Simulation summary

We ran r2SCAN meta-GGA on monoclinic AlTa6C3S6 (C2/m) and found that its electric field gradient V_zz at Al is 0.07 ×10²¹ V/m², its EFG asymmetry parameter η at the Al site is 0.38, its absolute value of the nuclear quadrupole coupling constant of aluminum is 0.232 MHz and its highest Al NQR frequency is 0.068 MHz. When cubic Yb4Rh7Sb6 (Im-3m) is calculated with r2SCAN meta-GGA, the average Bader volume of Yb is 14.9 Å^3, the average Bader volume of Rh is 19.5 Å^3 and the average Bader volume of Sb is 22.5 Å^3. We ran r2SCAN+rVV10 on tetragonal MnGaAlSe4 (I-4) and found that its elastic stiffness constant C11 is 59.6 GPa, its elastic stiffness constant C12 is 28.0 GPa, its elastic stiffness constant C13 is 35.6 GPa, its elastic stiffness constant C33 is 60.1 GPa, its elastic stiffness constant C44 is 33.1 GPa and its elastic stiffness constant C66 is 27.2 GPa. When orthorhombic HfZr2P (Cmcm) is calculated with r2SCAN meta-GGA, the average Bader charge of Hf is 0.60 e, the average Bader charge of Zr is 0.69 e and the average Bader charge of P is -1.98 e. We ran HSE06 hybrid DFT on triclinic ScAlV2O6 (P1) and found that its calculated band gap is 2.6 eV. When ilmenite-type CuVO3 (R-3) is calculated with r2SCAN meta-GGA, the density-of-states mass of conduction electrons is 7.9 m0, the effective density of states at the conduction band edge at 300 K is 5.5e+20 per cm³, the energy of the next conduction band above the lowest one is 0.06 eV, the hole effective mass m_p* is 4.4 m0, the hole density-of-states effective mass is 14 m0 and the effective density of states at the valence band edge at 300 K is 1.4e+21 per cm³. We ran r2SCAN meta-GGA on monoclinic Au6AlSn (C2/m) and found that its CIELAB lightness L* is 86, its colour parameter a* is 1, its CIELAB b* is 3 and its CIE 1976 a,b chroma is 4. When hexagonal Ti2N2S (P63/mmc) is calculated with HSE06 hybrid DFT, the calculated min. direct gap is 1.46 eV, the calculated E_g^SOC is 0.33 eV and the calculated spin-orbit-corrected direct band-gap energy is 1.45 eV. When triclinic SrFe(SeO4)2 (P-1) is calculated with r2SCAN+U, the elastic stiffness constant C44 is 35.4 GPa, the elastic stiffness constant C55 is 31.8 GPa, the elastic stiffness constant C66 is 31.9 GPa, the elastic stiffness constant C14 is -12.2 GPa, the elastic stiffness constant C15 is 2.5 GPa and the elastic stiffness constant C16 is -1.2 GPa. When monoclinic SrTh(PO4)2 (C2) is calculated with r2SCAN + SOC, the valence-band spin splitting Δ_v is 8 meV, the spin-splitting parameter α of the valence band is 0.13 eV Å and the conduction-electron spin splitting is 56 meV. When Cs3AuSn4 (Pmmn) is calculated with r2SCAN meta-GGA, the average Bader volume of Cs is 43.7 Å^3, the average Bader volume of Au is 33.9 Å^3 and the average Bader volume of Sn is 44.6 Å^3. When monoclinic Ca2MnN2 (C2/m) is calculated with r2SCAN shifted to the HSE06 gap, the static refractive index n(0) is 3.77, the electronic part of the relative permittivity (ε_el) is 14.2, the 589 nm refractive index is 2.89, the birefringence in the long-wavelength limit is 1.854, the double refraction for 589 nm light is 1.610 and the photon energy hν at the 1 per micron onset of direct absorption is 0.66 eV.